When MgCr2O4 (space group Cmcm) is calculated with PBEsol, the formation energy is -2.2 eV atom⁻¹. Experimentally, MgCr2O4 (Fd-3m) has a formation enthalpy of -426.3 kcal/mol (298 K).